Calculations on α-PbO2-type SiO2 (at 8 GPa) with GGA-PBE yield an enthalpy with the Pa-3 phase taken as zero of -291.9 meV per atom.